Cl4MgMn (P2/m) / r²SCAN+rVV10 / magnetic moment per atom 0.0 μB/atom
BaK4O3 (Imm2) / HSE06 hybrid DFT / magnetic moment per atom 0.0 μB/atom